First-principles data

optB88-vdW gives the Zn_Ga defect in CGaHf2 (space group P6_3/mmc) (substituted fraction x = 1/8) (remark: doubtful: it includes the strain energy of another functional's geometry) an energy of substitution of 0.86 eV.